LAK on r2SCAN geometries predicts that an O atom (bonded to 1 In and 2 Ga; 3.82 Å from the defect) at interstitial H (charge +1; as a hydroxyl; nearest metals Ga at 2.3 Å, Zn at 2.5 Å, In at 2.6 Å, Ga at 2.8 Å and Zn at 3.4 Å) in underdense amorphous InGaZnO4 of density 5.24 g/cm³ (remark: such values missed their lab check; a learned potential made the glass; includes a lasting rearrangement of the glass) has a ¹⁷O QCC (C_Q) of 5.30 MHz.